Computed values

Randomly distributed Os vacancies in Os2Al3 (space group I4/mmm, no. 139) (6.0 defects per 100 lattice sites, i.e. 15% of the Os sublattice) was studied in DFT-PBEsol, where its typical spacing from one osmium atom to the closest other osmium atom equals 3.01 Å, its typical interatomic distance from osmium to the closest aluminum atom equals 2.51 Å and its typical spacing from one aluminum atom to the closest other aluminum atom equals 2.68 Å.